DFT results

Cr on C's site in C (Fd-3m) (charge -1, spin 1/2, about D2d symmetry, nucleus: C with 4 C at 1.54 to 1.56 Å, 2.95 Å from the atom with the most spin, mean of 8 alike) was studied in PBEsol on HSE06 geometries, where its isotropic ¹³C hyperfine coupling a equals -1.92 MHz, its axial ¹³C hyperfine coupling b (A∥ = a + 2b) equals 0.77 MHz and its net spin on the atom (in its Voronoi cell) equals -0.001 electrons. Ga on Si's site in 4H-SiC (P63mc) (4H polytype, charge 0, spin 1/2, on the hexagonal site of Si, about C1 symmetry, nucleus: C with 4 Si at 1.89 to 1.90 Å, 6.27 Å from the atom with the most spin) was studied in PBEsol on HSE06 geometries, where its isotropic ¹³C hyperfine coupling a equals 3.11 MHz, its axial ¹³C hyperfine coupling b (A∥ = a + 2b) equals 5.10 MHz and its net spin on the atom (in its Voronoi cell) equals 0.046 electrons.